DFT results

Compound; Case; Functional; Remark; Ti magnetic moment (Hirshfeld) [Bohr magnetons]; Total spin magnetic moment [Bohr magnetons]
one Ti atom on free-standing pristine monolayer 1H-MoS2, at 6% biaxial tension; where it lands; r²SCAN+rVV10; the spin state depends on the k-mesh; 1.80; 2
isolated Ti atom on suspended defect-free single-layer 2H-WSe2, strained 6% biaxially in tension; TS for passing through the sheet; r²SCAN+rVV10; "the spin state depends on the k-mesh; the highest hop lies on one face, not in the crossing"; 2.34; 4